According to r²SCAN, substitutional tungsten (W_Ga) with additional hydrogen near the a-HfO₂/a-InGa₃Zn₂O₈ heterointerface (d_int = 4.0 Å (in a-InGa₃Zn₂O₈, from interface #1)) (remark: one site in one model; includes a wider rearrangement of the stack; not checked against measurements) has a binding energy (positive if bound) relative to interstitial H 4.9 Å into the amorphous InGa₃Zn₂O₈, Fermi level at the VBM of amorphous InGa₃Zn₂O₈ of 0.25 eV, a binding energy of H relative to interstitial H at 4.9 Å into the amorphous InGa₃Zn₂O₈, positive for bound, EF at the a-InGa₃Zn₂O₈ midgap of 0.25 eV and an Eb (positive if bound) vs. interstitial H 4.9 Å into amorphous InGa₃Zn₂O₈, EF at the conduction band minimum of amorphous InGa₃Zn₂O₈ of 0.25 eV.